GaAl2PAs2 (Immm), (001) surface, 17.0 Å film by DFT-LDA → workfunction 4.91 eV
MgRhF6 (R-3), bismuth at the rhodium position, site fraction 1/4 by GGA-PBEsol (remark: doubtful) → ΔE_sub -2.22 eV
MnCoGe (P-62m), (10-10) slab, 10.5 Å thick layer by HSE (remark: doubtful: it includes the strain energy of another functional's geometry) → surface energy σ 1.59 J m⁻²
MgB2S4 (I4/m), (101) slab, 12.3 Å thick layer by r²SCAN → IP 6.40 eV